Calculated properties

(001) CuLa₁₆Si₁₁ surface (P-4); r2SCAN meta-GGA; surface energy σ: 0.9 J m-2